DFT results

Task: estimate the SevenNet-l3i5 (machine-learned potential) result for BaSbO3 in R-3.
Answer: lowest optical phonon frequency at Γ (imaginary shown as negative) 22.37 1/cm

Q: What does r2SCAN+D3(BJ) give for Sn3S4Se2 in C2/m?
A: The lowest optical phonon frequency at Γ (imaginary shown as negative) is 52.20 1/cm.

Q: What does GGA-PBEsol give for cupric oxide in P3m1?
A: The lowest optical phonon frequency at Γ (imaginary shown as negative) is 38.50 1/cm.

Task: estimate the optB88-vdW result for VIr2Rh in P4/mmm (under biaxial strain of +2% in the (110) plane, other dimensions fixed).
Answer: lowest optical phonon frequency at Γ (imaginary shown as negative) 41.45 1/cm

Q: What does HSE12s give for CaSc2Rh3 in P4/mmm (in the CaSc2Pt3 lattice)?
A: The lowest optical phonon frequency at Γ (imaginary shown as negative) is 69.18 1/cm.

Q: What does PBEsol+D3(BJ) give for B4 magnesium selenide?
A: The lowest optical phonon frequency at Γ (imaginary shown as negative) is 50.50 1/cm, the mean high-frequency relative permittivity is 4.728, the orientationally averaged refractive index in the long-wavelength limit is 2.174 and the birefringence (ne − no) is 0.033.
When MgSe (phase not stated) is measured, the refractive index is 2.42 (at 589 nm). When MgSe (rock-salt, Fm-3m) is measured, the electronic permittivity is 5.95.

Q: What does PET-OMat-S (machine-learned potential) give for HfGeS2 in R-3m?
A: The lowest optical phonon frequency at Γ (imaginary shown as negative) is 57.56 1/cm.

Q: What does r2SCAN+D3(BJ) give for Mg3AlGaSe6 in R3m (under uniaxial strain of +1.5% in the [1-100] direction)?
A: The lowest optical phonon frequency at Γ (imaginary shown as negative) is 23.04 1/cm.

Task: estimate the GGA-PBEsol result for Mg2GeSiN4 in I-4.
Answer: lowest optical phonon frequency at Γ (imaginary shown as negative) 264.3 1/cm, mean high-frequency relative permittivity 4.817, orientationally averaged refractive index in the long-wavelength limit 2.195 and birefringence (ne − no) 0.082

Task: estimate the LDA+U result for Li2TeF6 in P-31m.
Answer: lowest optical phonon frequency at Γ (imaginary shown as negative) 69.39 1/cm

Q: What does GGA-PBEsol give for CuIn2AsTe2 in I-4m2?
A: The lowest optical phonon frequency at Γ (imaginary shown as negative) is 41.15 1/cm, the κl,avg (300 K) is 8.866 W/(m K), the in-plane (⊥ c) lattice thermal conductivity at 300 K is 9.765 W/(m K) and the average κL at 300 K (isotopically pure) is 8.959 W/(m K).

Q: What does r²SCAN give for LaSc2Ga3 in P4/mmm (+1.6% biaxial strain in the (001) plane, other dimensions held)?
A: The lowest optical phonon frequency at Γ (imaginary shown as negative) is 71.65 1/cm.

Task: estimate the optB86b-vdW result for MgHfPtZn in F-43m.
Answer: lowest optical phonon frequency at Γ (imaginary shown as negative) 97.91 1/cm

Q: What does PET-MAD-S 1.6 (machine-learned potential) give for Be2Hg2STe3 in Pmm2?
A: The lowest optical phonon frequency at Γ (imaginary shown as negative) is 14.57 1/cm.

Task: estimate the GGA-PBEsol result for Rb2HOBr in P2_1/m.
Answer: lowest optical phonon frequency at Γ (imaginary shown as negative) 33.50 1/cm, mean high-frequency relative permittivity 2.608 and orientationally averaged refractive index in the long-wavelength limit 1.615

Task: estimate the r²SCAN result for ordered SnSe0.5S1.5 in R-3m (ε_biax = -2.4% in the (0001) plane).
Answer: lowest optical phonon frequency at Γ (imaginary shown as negative) 58.15 1/cm

Task: estimate the GGA-PBEsol result for Pb5ZnSe6 in C2/m.
Answer: lowest optical phonon frequency at Γ (imaginary shown as negative) -60.25 1/cm

Q: What does r²SCAN give for CaLa2Ir in R3m (at 6 GPa)?
A: The lowest optical phonon frequency at Γ (imaginary shown as negative) is 68.71 1/cm.

Q: What does r²SCAN give for Sr2Sc3InO8 in Cm?
A: The lowest optical phonon frequency at Γ (imaginary shown as negative) is 82.76 1/cm.

Q: What does r²SCAN give for Cd3S2Se in Pmn2_1?
A: The lowest optical phonon frequency at Γ (imaginary shown as negative) is 31.58 1/cm, the κl,avg (300 K) is 7.029 W/(m K) and the average κL at 300 K (isotopically pure) is 7.187 W/(m K).

Task: estimate the r²SCAN result for Ba2H3Br in P-3m1 (+4.5% shear strain between [11-20] and [1-100]).
Answer: lowest optical phonon frequency at Γ (imaginary shown as negative) 67.32 1/cm, mean high-frequency relative permittivity 3.929 and orientationally averaged refractive index in the long-wavelength limit 1.982

Task: estimate the r2SCAN+D3(BJ) result for phosphorus trifluoride in Ama2.
Answer: lowest optical phonon frequency at Γ (imaginary shown as negative) 32.39 1/cm

Q: What does GGA-PBEsol give for ordered In0.5Ga0.5As in Cm (ε_biax = -0.75% in the (001) plane)?
A: The lowest optical phonon frequency at Γ (imaginary shown as negative) is 37.36 1/cm.

Q: What does GGA-PBEsol give for ordered Ga0.75Al0.25N in P-43m (ε_biax = +0.8% in the (001) plane)?
A: The lowest optical phonon frequency at Γ (imaginary shown as negative) is 188.7 1/cm, the κl,avg (300 K) is 113.9 W/(m K), the in-plane (⊥ c) lattice thermal conductivity at 300 K is 114.5 W/(m K), the c-axis lattice thermal conductivity at 300 K is 112.6 W/(m K) and the average κL at 300 K (isotopically pure) is 125.2 W/(m K).

Q: What does r²SCAN give for ZrTiW4Mo6 in C2/m?
A: The lowest optical phonon frequency at Γ (imaginary shown as negative) is 116.4 1/cm.

Task: estimate the GGA-PBEsol result for Zr2TaNbGe2 in Immm.
Answer: lowest optical phonon frequency at Γ (imaginary shown as negative) 114.9 1/cm

Q: What does PET-OMAD-S (machine-learned potential) give for Mg2CdZn2Se5 in I-4m2?
A: The lowest optical phonon frequency at Γ (imaginary shown as negative) is 40.08 1/cm, the κl,avg (300 K) is 6.156 W/(m K), the in-plane (⊥ c) lattice thermal conductivity at 300 K is 7.332 W/(m K) and the average κL at 300 K (isotopically pure) is 6.338 W/(m K).

Task: estimate the HSE06 result for Ag2SCl6 in C2/m.
Answer: lowest optical phonon frequency at Γ (imaginary shown as negative) -36.60 1/cm

Q: What does PET-OMat-S (machine-learned potential) give for Cu3PtGa4 in P4/mmm?
A: The lowest optical phonon frequency at Γ (imaginary shown as negative) is 11.78 1/cm.

Q: What does GGA-PBEsol give for ScZn2Si in P4/mmm?
A: The lowest optical phonon frequency at Γ (imaginary shown as negative) is 125.0 1/cm, the ab-plane electron-phonon resistivity at 300 K is 8.239 μΩ·cm, the 300 K lattice-scattering resistivity along c is 12.61 μΩ·cm, the λe-ph is 0.256 and the electronic MFP λe (T = 300 K) is 14.78 nm.

Q: What does HSE06 give for Zr2AuZn in P4/mmm?
A: The lowest optical phonon frequency at Γ (imaginary shown as negative) is 82.36 1/cm.

Task: estimate the SG4 result for Rb2PoCl6 in I4/m.
Answer: lowest optical phonon frequency at Γ (imaginary shown as negative) 11.17 1/cm, mean high-frequency relative permittivity 3.002, orientationally averaged refractive index in the long-wavelength limit 1.733 and birefringence (ne − no) -0.001